DFT results

r2SCAN meta-GGA gives a BiZnCaF(100) slab (P4/nmm, #129) (d_slab = 8.4 Å) a surface energy of 0.46 J/m². revPBE predicts that ordered Si0.5Ge0.2Sn0.3 (R3m, #160) has a density of states within about 0.4 eV of the Fermi level of 0.068 states/eV per atom.